{"compound": "InSb", "system": "thin (110)-oriented layer, ~9 Å thick, outermost Sb replaced by P", "method": "DFT (PBEsol)", "E_vac − E_CBM [eV]": 4.34}
{"compound": "WSSe", "space_group": "P-3m1", "system": "ultrathin sheet, 2-layer", "method": "DFT (r2SCAN)", "E_vac − E_CBM [eV]": 3.46}
{"compound": "roquesite (InCuS2)", "system": "(110) slab, t_film = 7.9 Å", "method": "revPBE", "E_vac − E_CBM [eV]": 4.29, "expt.": "InCuS2 (chalcopyrite, I-42d): electron affinity 4.04 eV"}
{"compound": "AlGaP2", "space_group": "P3m1", "system": "(11-20) slab, t_film = 3.8 Å", "method": "DFT (r2SCAN)", "E_vac − E_CBM [eV]": 3.72}
{"compound": "SnPbS2", "system": "ultrathin sheet", "method": "PW91", "remark": "doubtful", "E_vac − E_CBM [eV]": 2.53}
{"compound": "Sn2NBr", "space_group": "Pmn2_1", "system": "ultrathin sheet, 2-layer", "method": "SCAN", "E_vac − E_CBM [eV]": 4.98}
{"compound": "ZnMgSSe", "space_group": "R3m", "system": "(11-20) slab, t_film = 8.1 Å", "method": "HSE06@PBE", "E_vac − E_CBM [eV]": 3.24}
{"compound": "InSc3N4", "space_group": "P2_1/m", "system": "(010) slab, t_film = 8.1 Å", "method": "DFT (PBE)", "E_vac − E_CBM [eV]": 3.03}
{"compound": "GaAl5Sb6", "space_group": "Cm", "system": "(010) slab, t_film = 19.8 Å", "method": "vdW-DF2", "E_vac − E_CBM [eV]": 3.87}
{"compound": "In5AlAs6", "space_group": "Cm", "system": "(010) slab, t_film = 12.8 Å", "method": "DFT (PBE)", "E_vac − E_CBM [eV]": 3.98}
{"compound": "Pt2SnSe6", "space_group": "C2/m", "system": "ultrathin sheet, layer count 1", "method": "r2SCAN+rVV10", "E_vac − E_CBM [eV]": 4.53}
{"compound": "AlInZnO4", "space_group": "R3m", "system": "(11-20) slab, t_film = 4.9 Å", "method": "DFT (PBE)", "E_vac − E_CBM [eV]": 4.46}